Q: What does r2SCAN ΔSCF on r2SCAN+rVV10 geometries give for an N atom (in H8NSi3; bonded to 3 Si, and to Ga of the surface) of reacted trisilylamine (split into H8NSi3 (on Ga and O) and H (on Ga)) on pristine β-Ga2O3(010) (coverage = 0.73/nm2) (remark: its lab check passed, but had no case like this; the surface is metastable, as it has a lower form; other products may be lower)?
A: The N 1s binding energy (referenced to the vacuum level of the adsorbate-free surface, calibrated to one measured line) is 404.99 eV.